crystal	symmetry	theory	result
monoclinic La₄Ag₂S	C2/m	DFT-r2SCAN	magnetisation μ0M 0.019 T; spin polarization at the Fermi level -14 %
tetragonal Mg₄Zn₃Sn	P4/mmm	DFT-r2SCAN	interband imaginary permittivity ε″ at 0.5 eV 83; interband imaginary permittivity ε″ at 0.75 eV 48; interband imaginary permittivity ε″ at 1 eV 29; interband imaginary permittivity ε″ at 1.25 eV 17; interband imaginary permittivity ε″ at 1.5 eV 31; interband imaginary permittivity ε″ at 2 eV 20
G-phase Ti₆Ni₇Al₁₆	-	DFT-r2SCAN	interband imaginary permittivity ε″ at 0.5 eV 57; interband imaginary permittivity ε″ at 0.75 eV 36; interband imaginary permittivity ε″ at 1 eV 32; interband imaginary permittivity ε″ at 1.25 eV 31; interband imaginary permittivity ε″ at 1.5 eV 27; interband imaginary permittivity ε″ at 2 eV 27
hexagonal DyCuPb	P6₃mc	DFT-r2SCAN	Dy 5d orbital occupancy per atom 2.2; centre of gravity of the occupied Dy 5d states with respect to the Fermi energy -2.59 eV; Cu 3d orbital occupancy per atom 9.7; centre of gravity of the occupied Cu 3d states with respect to the Fermi energy -3.44 eV; Pb 6s orbital occupancy per atom 1.5; centre of gravity of the occupied Pb 6s states with respect to the Fermi energy -9.51 eV
trigonal NaNiInCl₆	P-31c	r²SCAN+U	total magnetic moment per atom 0.22 μB/atom
orthorhombic Y₃Mg₄Cu₄	Immm	DFT-r2SCAN	Y 4d orbital occupancy per atom 2.4; centre of gravity of the occupied Y 4d states with respect to the Fermi energy -1.76 eV; Cu 3d orbital occupancy per atom 9.8; centre of gravity of the occupied Cu 3d states with respect to the Fermi energy -3.21 eV
SrGeRuO5	C2/c	DFT-r2SCAN	EFG Vzz (Sr) 9.21 ×10²¹ V/m²; EFG asymmetry parameter η at the Sr site 0.52; magnitude of the Sr quadrupole coupling constant 67.9 MHz; Sr NQR frequency ν_NQR (highest line) 11.1 MHz; EFG Vzz (Ge) 1.56 ×10²¹ V/m²; EFG asymmetry parameter η at the Ge site 0.18
cubic Gd₃Bi₅O₁₂	I-43m	DFT-r2SCAN	Gd 5d orbital occupancy per atom 1.1; mean energy of the filled gadolinium 5d states measured from the valence band edge -2.56 eV; Gd 4f orbital occupancy per atom 7.1; mean energy of the filled gadolinium 4f states measured from the valence band edge -2.32 eV; Bi 6s orbital occupancy per atom 1.6; mean energy of the filled bismuth 6s states measured from the valence band edge -8.07 eV
tetragonal Sr₂CuO₂(CO₃)	I-42m	DFT-HSE06	theoretical Eg 2.63 eV
orthorhombic Ti₂TaNb₂B₆	Cmmm	DFT-r2SCAN	density of states at the Fermi energy 0.19 per eV per atom
InGeO3	P-31m	DFT-HSE06	theoretical Eg 2.74 eV
C32H34N4O10	P-1	r²SCAN+rVV10	average volume per atom 9.0 Å^3/atom